First-principles data

pristine (111) facet of Ir, ordered monolayer of the alkyne C20H38 (R-C≡CH → RCC* + ½ H2, R = octadecyl), molecules packed at 5.24 per nm², 1 to a cell; BEEF-vdW on rev-vdW-DF2 geometries (remark: this kind of calculation missed its lab check; such changes were mostly too negative); work function shift relative to the uncoated surface: -2.47 eV
alpha-cristobalite SiO2 (101) surface carrying 4.9 × 10¹⁴ single silanols/cm², band of the antisymmetric deformation of CH3 bonded to C (2 modes per cell) at the reacting site after the step O-SiMe3* + ZnEt2 → O-ZnEt* + SiMe3Et (earlier: SiMe3(NMe2) binds at O-H and loses NMe2 as HNMe2), 1.6 nm² surface cell; r2SCAN+rVV10 (remark: such values missed their lab check in r2SCAN+rVV10; the product may have lower forms); intensity-weighted centroid of the harmonic frequencies: 1489 cm-1; harmonic frequency ω of the deuterated analog (D for H): 1074 cm-1